First-principles data

crystal, system, theory, remark, result
AlN (P63mc) at a doping level of 1.3×10²¹ cm⁻³ (2.78% substitution of Al by C), "periodic array of neutral dopants, at the undoped r2SCAN lattice, site symmetry m, no spin-orbit coupling", HSE06 on r2SCAN geometries, not checked against measurements, "computed second-lowest minority-spin in-gap impurity band, mean energy above the VBM 5.45 eV; computed bottom of the second-lowest minority-spin impurity band in the forbidden gap, referenced to the valence band top 5.30 eV; computed top edge of the second-lowest spin-minority impurity band in the band gap relative to the valence band maximum 5.52 eV; filling of the second-lowest spin-minority impurity band within the gap 0.0 %; C-projected weight of the second-lowest minority-spin IB in the gap 45 %; site-projected weight on the neighbors of C (second in-gap impurity band from the bottom, minority spin) 11 %"
thallium-doped 4H-SiC (P6_3mc) with [Tl_C] = 7.6×10²⁰ cm⁻³ (1.56% of that sublattice), "periodic array of neutral dopants, site beside 4 Si (hexagonal), at the undoped r2SCAN lattice, site symmetry 3m, no spin-orbit coupling", LAK on r2SCAN geometries, "not checked against measurements; another form is close in energy, and other methods may prefer it", "computed second-lowest minority-spin in-gap impurity band, mean energy above the VBM 1.97 eV; computed bottom of the second-lowest minority-spin impurity band in the forbidden gap, referenced to the valence band top 1.70 eV; computed top edge of the second-lowest spin-minority impurity band in the band gap relative to the valence band maximum 2.19 eV; filling of the second-lowest spin-minority impurity band within the gap 50 %; Tl-projected weight of the second-lowest minority-spin IB in the gap 32 %; site-projected weight on the neighbors of Tl (second in-gap impurity band from the bottom, minority spin) 27 %"